Computed values

Within r2SCAN+D3(BJ)-ATM+SOC, Cs5HBrF3 (No. 8) (remark: doubtful: it includes the strain energy of another functional's geometry) is found to have an energy of mixing from Cs5HF4 and Cs5HBr4 in the C2/m structure of 33.24 meV/atom.